crystal & symmetry & system & method & work function Φ [eV] & measured \\
\hline
hcp Cu & P63/mmc & (11-20) surface, 5.1 Å film & PBE & 4.37 & Cu (Fm-3m): work function 4.4 eV (clean surface) \\
CoNiCu & P3m1 & (11-20) surface, 3.7 Å film & PBEsol & 4.54 & - \\